DFT results

When MgCdSeTe [R3m] is calculated with DFT-LDA, the theoretical energy gap is 0.72 eV.